Computed values

Crystal; Case; Method; Remark; ¹⁷O NMR quadrupolar coupling parameter C_Q [MHz]
a-InGaZnO₄ (cooling rate 270 K/ps); "O atom (bonded to 2 In and 1 Zn; to 3 In and 1 Zn without the defect; 2.74 Å from the defect) at an O vacancy (charge 0; the missing O was bonded to 2 In, 1 Ga and 1 Zn; nearest metals Ga at 1.5 Å, Zn at 2.2 Å, In at 2.3 Å, In at 2.8 Å and Ga at 3.3 Å)"; HSE06 on r²SCAN geometries; "such values missed their lab check; a learned potential made the glass"; -3.23